Calculated properties

titanium disilicide (TiSi2) (space group Cmcm), random distribution of titanium vacancies, 12.1 per 100 lattice sites, or 36% of the Ti sites
functional: r2SCAN on PBEsol geometries
remark: a cell changed shape, which a film might not allow
N(EF): 0.36 states/(eV atom)

PtAl (space group P213), freestanding [110]-oriented nanowire, 0.61 nm in diameter,, 14 atoms per repeat, as Al7Pt7
functional: PBEsol + non-self-consistent spin-orbit coupling on rescaled r2SCAN geometries
remark: partly reconstructed from the ideal cut
N(EF): 0.418 states/(eV atom)

molybdenum disilicide (MoSi2) (space group I4/mmm), freestanding [001]-oriented nanowire, 1.28 nm in diameter,, 75 atoms per repeat, as Mo25Si50
functional: PBEsol on rescaled r2SCAN geometries
remark: functionals differ widely on its moments; its moments gain little, and may vanish with more k-points
N(EF): 0.367 states/(eV atom)

CoSi2 (space group Fm-3m), randomly placed interstitial O atoms, 5.8 per 100 lattice sites
functional: r2SCAN on PBEsol geometries
remark: not fully relaxed
N(EF): 0.25 states/(eV atom)

IrAl (space group Pm-3m), freestanding [111]-oriented nanowire, 0.96 nm in diameter,, 28 atoms per repeat, as Al14Ir14
functional: RPBE on rescaled r2SCAN geometries
remark: functionals differ widely on its moments
N(EF): 0.693 states/(eV atom)

cobalt (Co) (space group P63/mmc), Si randomly substituted for Co, 3.1 per 100 lattice sites, begun with parallel moments
functional: r2SCAN on PBEsol geometries
remark: this functional tends to overestimate metals' moments
N(EF): 0.75 states/(eV atom)

tantalum (Ta) (space group Im-3m), freestanding [100]-oriented nanowire, 0.79 nm in diameter,, 9 atoms per repeat
functional: PBEsol on rescaled r2SCAN geometries
remark: functionals differ widely on its moments; its moments gain little, and may vanish with more k-points
N(EF): 1.43 states/(eV atom)

Ta2N (space group P-3m1), randomly placed H atoms on N sites, 6.1 per 100 lattice sites, or 18% of the N sites
functional: r2SCAN on PBEsol geometries
N(EF): 0.43 states/(eV atom)

Al (space group Fm-3m), free-standing 0.69 nm thick (111) film, 3 atomic layers, with 7.3 H atoms/nm² adsorbed in an ordered layer on the top face
functional: RPBE on rescaled r2SCAN geometries
DOS at EF per conductor atom: 0.483 states/(eV atom)

amorphous V3Si, melt-quenched
functional: LDA on PBEsol geometries
remark: a learned potential made the glass
DOS at the Fermi level: 0.91 states/(eV atom)
energy above the Pm-3n crystal: 0.267 eV/atom

nickel monoaluminide (NiAl) (space group Pm-3m), freestanding [111]-oriented nanowire, 0.65 nm in diameter,, 14 atoms per repeat, as Al7Ni7
functional: PBEsol on rescaled r2SCAN geometries
N(EF): 0.536 states/(eV atom)

iridium (Ir) (space group Fm-3m), freestanding 0.19-nm-thick (100)-oriented thin film, 1 atomic layer
functional: r2SCAN meta-GGA
remark: the relaxation wasn't fully converged; magnetic here, unlike the bulk, perhaps spuriously; functionals differ widely on its moments
N(EF): 1.51 states/(eV atom)

tantalum nitride (TaN) (space group P-6m2), freestanding [10-10]-oriented nanowire, 0.46 nm in diameter,, 8 atoms per repeat, as Ta4N4
functional: PBEsol on rescaled r2SCAN geometries
remark: partly reconstructed from the ideal cut
smeared DOS at EF (Fermi level inside the gap): 0.000 states/(eV atom)

Mo2N (space group I41/amd), free-standing 0.46 nm diameter [100] nanowire, 6 atoms per repeat, as Mo4N2
functional: r2SCAN meta-GGA
remark: magnetic here, unlike the bulk, perhaps spuriously; another spin state competes
N(EF): 0.500 states/(eV atom)

Rh (space group Fm-3m), free-standing 0.96 nm diameter [110] nanowire, 14 atoms per repeat
functional: RPBE on rescaled r2SCAN geometries
remark: functionals differ widely on its moments
N(EF): 1.95 states/(eV atom)

RhSi (space group Pnma), free-standing 0.62 nm diameter [001] nanowire, 14 atoms per repeat, as Rh7Si7
functional: PBEsol + non-self-consistent spin-orbit coupling on rescaled r2SCAN geometries
N(EF): 0.206 states/(eV atom)